DFT results

According to r²SCAN, FeRuIrSi (F-43m) has an interband contribution to ε2 at 0.5 eV of 8.8, an interband contribution to ε2 at 0.75 eV of 11, an interband contribution to ε2 at 1 eV of 15, an interband contribution to ε2 at 1.25 eV of 15, an interband contribution to ε2 at 1.5 eV of 17 and an interband contribution to ε2 at 2 eV of 22.

At the r²SCAN level, SrSi6 (Cmcm) shows a bulk modulus B0 of 81 GPa.